First-principles data

[HSE06 hybrid DFT] rhombohedral CdPbSeTe in R3m, neutral tellurium-on-lead antisite, 28-atom cell, from the pure elements (remark: doubtful: it includes the strain energy of another functional's geometry): formation energy E_f = 3.37 eV
[r2SCAN+rVV10] zinc-blende PoZn, neutral zinc self-interstitial, 32-atom cell, Zn-rich (remark: doubtful): formation energy E_f = 1.69 eV
[HSE06 hybrid DFT] tetragonal As₅Ca₈S in I-4, neutral arsenic vacancy (site 2 of 2), 28-atom cell, from the pure elements (remark: doubtful: it includes the strain energy of another functional's geometry): formation energy E_f = 1.27 eV
[DFT (PBEsol)] hexagonal Ge₇Ni₁₂Pd₂ in P-6, neutral germanium vacancy (site 3 of 3), 42-atom cell, from the pure elements: formation energy E_f = 2.71 eV